r2SCAN predicts that Ni5GeSi (P4/mmm) has an electrical resistivity at 300 K of 16 micro-ohm cm. r2SCAN predicts that BaCaGa (P4/nmm, tetragonal) (remark: doubtful) has an electrical resistivity at 300 K of 43 micro-ohm cm.